Calculations on Nb substituting for Zr in tetragonal HfZrSiGeO8 (space group No. 82) (substituted fraction x = 1/4) with DFT-PBE yield a cell spin magnetic moment of 1 μ_B.

With DFT-PBEsol, we obtain for a neutral vacancy on the Ga sublattice (site 1 of 4) in trigonal InGa2As3 (indium gallium arsenide) (space group No. 156) (36-atom supercell) (remark: doubtful: the moment doesn't fit the electron count, so bands are partly filled on this k-mesh) a cell spin magnetic moment of 1.804 μ_B and a highest spin moment of any atom of 0.177 μ_B.

Calculations on B substituting for C in minrecordite (CaZnC2O6) (substituted fraction x = 1/8) with DFT-r2SCAN yield a cell spin magnetic moment of 1 μ_B and a highest spin moment of any atom of 0.166 μ_B.

With DFT-PBE, we obtain for Nb substituting for Sn (next to 6 Se) in trigonal Sn2SSe3 (space group No. 156) (substituted fraction x = 1/8) (remark: doubtful) a cell spin magnetic moment of 0.234 μ_B and a highest spin moment of any atom of 0.128 μ_B.

With DFT-PBE, we obtain for Br substituting for S (site 3 of 3) in trigonal Hf2SnS6 (hafnium tin sulfide) (space group No. 164) (substituted fraction x = 1/24) (remark: doubtful) a cell spin magnetic moment of 0.166 μ_B and a highest spin moment of any atom of 0.044 μ_B.

With DFT (LDA), we obtain for Cd4Zn4SbSe5Te2 (space group Pmm2) (far pair) (remark: doubtful) a cell spin magnetic moment of 0.001 μ_B.

With DFT-r2SCAN, we obtain for P substituting for S (site 4 of 4) in orthorhombic IrS2 (iridium sulfide) (space group No. 62) (substituted fraction x = 1/32) a cell spin magnetic moment of 1 μ_B and a highest spin moment of any atom of 0.242 μ_B.

With DFT-PBE, we obtain for N substituting for O (6-fold site) in Li7TaO6 (space group R3) (8.33% N) a cell spin magnetic moment of 1 μ_B and a highest spin moment of any atom of 0.668 μ_B.

Calculations on neutral antisite Ti on the Sr sublattice in tetragonal SrTiO3 (space group No. 140) (40-atom supercell) with PBEsol+U (remark: doubtful: the moment doesn't fit the electron count, so bands are partly filled on this k-mesh) yield a cell spin magnetic moment of 1.462 μ_B and a highest spin moment of any atom of 0.921 μ_B.

With DFT-r2SCAN, we obtain for a neutral vacancy on the Al sublattice in rhombohedral GaAlN2 (gallium aluminum nitride) (space group No. 166) (32-atom supercell) a cell spin magnetic moment of 2.999 μ_B and a highest spin moment of any atom of 0.304 μ_B.

With DFT-PBEsol, we obtain for a neutral vacancy on the Cr sublattice in a sheet of GeCrTe3 (30-atom supercell) (remark: doubtful: the moment doesn't fit the electron count, so bands are partly filled on this k-mesh) a cell spin magnetic moment of 13 μ_B and a highest spin moment of any atom of 2.771 μ_B.

With DFT (LDA), we obtain for Sb substituting for Si in α-cristobalite SiO2 (space group P41212) (25% Sb) a cell spin magnetic moment of 1 μ_B and a highest spin moment of any atom of 0.192 μ_B.

Calculations on N substituting for O (next to 3 Mg and 1 Zn) in trigonal MgZn2O3 (magnesium zinc oxide) (space group No. 156) (doped with 16.7% nitrogen) with DFT-PBEsol yield a cell spin magnetic moment of 0.919 μ_B and a highest spin moment of any atom of 0.324 μ_B.

Calculations on a neutral vacancy on the F sublattice (site 1 of 3) in orthorhombic InBF4 (space group No. 62) (24-atom supercell) with revTPSS yield a cell spin magnetic moment of 1 μ_B and a highest spin moment of any atom of 0.212 μ_B.

Calculations on a neutral Ga-on-Se antisite (site 5 of 6) in a sheet of In5GaSe6 (36-atom cell) with r²SCAN+rVV10 yield a cell spin magnetic moment of 1 μ_B and a highest spin moment of any atom of 0.122 μ_B.

With DFT-HSE06, we obtain for a neutral vacancy on the Cs sublattice in CsGaS2-mC16 (space group No. 15) (32-atom supercell) a cell spin magnetic moment of 1 μ_B and a highest spin moment of any atom of 0.077 μ_B.